With rev-vdW-DF2, we obtain for the reaction O2* → 2 O* on Ir(211) precovered with 1.6 (MeCp) per nm² (1.82 nm² cell) (remark: this method missed its lab check on clean surfaces' barriers; no saddle was found on the path; the clean surface's value is doubtful; the clean surface's cell may differ in width) a highest energy along the proposed pathway minus the clean-surface value, both relative to the gas phase of -0.10 eV.